Computed values

When Rb<sub>2</sub>Zn<sub>3</sub>Ga<sub>3</sub>As<sub>6</sub> (rubidium zinc gallium arsenide) (space group R32, #155) is calculated with r2SCAN+rVV10, the volume per atom is 24.4 A^3/atom.
We ran r2SCAN, averaged at 300 K on Cl1 Cr2 Cu1 S1 Se2 (space group P4<sub>1</sub>, #76) and found that its average effective mass of holes is 3.54 mₑ.